Calculated properties

| compound | space group | theory | result |
|---|---|---|---|
| cubic LiNi₂Ga | Fm3̄m | r2SCAN | enthalpy of formation -0.31 eV/atom |
| tetragonal Mg₂ZnN₂ | I4/mmm | HSE06 with spin-orbit coupling | HSE06 direct–fundamental gap difference including SOC 0.11 eV; SOC-induced band gap narrowing (HSE06) 0.01 eV |